Computed values

Formula  Symmetry  System  Theory  Calculated band gap energy at the crystal face [eV]
(100) InGa7As8 surface  F-43m  half a plane of Ga termination above 4 As  r2SCAN meta-GGA  0.68